At the r2SCAN+rVV10 level, vacancy-compensated Tm-doped Pca2₁ HfO$_2$, Tm on 12.5% of cation sites and vacancies on 3.12% of O sites (unstressed, one Hf$_{28}$Tm$_4$O$_{62}$ SQS, uniform polarization inversion, SA-type oxygen displacement across the cation planes, Pbcm structure on the path) (remark: not checked against measurements) shows a ΔE$_{sw}$ (switching barrier) of 182.8 meV per formula unit, an energy of the switched state relative to the initial state, with the dopant sites unchanged of 19.8 meV per formula unit and a spontaneous polarization P$_s$ (half the switched charge along c) of 70.0 μC/cm2. At the DFT-PBEsol level, wurtzite GaN with 12.5% Ca and 12.5% Sn on the cation sublattice (no applied stress, one quasirandom Ga$_{36}$Ca$_6$Sn$_6$N$_{48}$ supercell, single-domain homogeneous reversal by way of the h-BN-type structure) (remark: not checked against measurements) shows a ΔE$_{sw}$ (switching barrier) of 325.9 meV per formula unit, an energy of the switched state relative to the initial state, with the dopant sites unchanged of -2.4 meV per formula unit and a spontaneous polarization P$_s$ (half the switched charge along c) of 122.2 μC/cm2. At the DFT-PBEsol level, polar orthorhombic Hf$_{0.5}$Zr$_{0.5}$O$_2$ (S.G. 29, Pca21), 1.56% O site vacancies, uncompensated ((111) film, 0% biaxial strain, Hf$_{16}$Zr$_{16}$O$_{63}$ SQS cell, homogeneous polarization switching via Pbcm with O crossing the cation planes) (remark: not checked against measurements) shows a ΔE$_{sw}$ (switching barrier) of 146.0 meV per formula unit, an energy of the switched state relative to the initial state, with the dopant sites unchanged of -0.1 meV per formula unit and a spontaneous polarization P$_s$ (half the switched charge along c) of 66.1 μC/cm2. According to r2SCAN+rVV10, vacancy-compensated Pr-doped Pca2₁ ZrO$_2$, Pr on 6.25% of cation sites and vacancies on 1.56% of O sites (0 GPa, one Zr$_{30}$Pr$_2$O$_{63}$ quasirandom supercell, spatially uniform +P to −P switching, tetragonal pathway) (remark: not checked against measurements) has a ΔE$_{sw}$ (switching barrier) of 42.4 meV per formula unit, an energy of the switched state relative to the initial state, with the dopant sites unchanged of 33.2 meV per formula unit and a spontaneous polarization P$_s$ (half the switched charge along c) of 46.6 μC/cm2. At the DFT-PBEsol level, polar orthorhombic (Pca21) HfO2 with Mg on 3.12% of the cation sites, compensating vacancies on 1.56% of the O sites and uncompensated vacancies on 1.56% of the O sites (stress-free, one quasi-random Hf31MgO62 cell, uniform polarization reversal with oxygen crossing the cation planes, through Pbcm) (remark: not checked against measurements) shows a ΔE$_{sw}$ (switching barrier) of 158.1 meV per formula unit, an energy of the switched state relative to the initial state, with the dopant sites unchanged of 9.3 meV per formula unit and a spontaneous polarization P$_s$ (half the switched charge along c) of 66.4 μC/cm2. At the DFT-r2SCAN level, wurtzite AlN with 16.7% Ga and 16.7% Lu on the cation sublattice (cell relaxed to zero stress, single Al$_{32}$Ga$_8$Lu$_8$N$_{48}$ SQS, lowest-energy polarization inversion path found with no imposed uniformity, 48 f.u.) (remark: not checked against measurements) shows a ΔE$_{sw}$ (switching barrier) of 69.8 meV per formula unit. At the DFT (LDA) level, Pca2₁ ZrO$_2$ with Sr on 3.12% and Mo on 3.12% of the cation sites (unstressed, one Zr$_{30}$SrMoO$_{64}$ SQS, uniform polarization inversion, SA-type oxygen displacement across the cation planes, Pbcm structure on the path) (remark: not checked against measurements) shows a ΔE$_{sw}$ (switching barrier) of 123.4 meV per formula unit, an energy of the switched state relative to the initial state, with the dopant sites unchanged of 0.5 meV per formula unit and a spontaneous polarization P$_s$ (half the switched charge along c) of 66.4 μC/cm2. At the HSE06 on r2SCAN+rVV10 geometries level, polar orthorhombic (Pca21) HfO2 with uncompensated vacancies on 3.12% of the O sites ((111) film at +2% biaxial strain, Hf32O62 cell, uniform polarization reversal with oxygen crossing the cation planes, through Pbcm) (remark: not checked against measurements) shows a ΔE$_{sw}$ (switching barrier) of 201.9 meV per formula unit.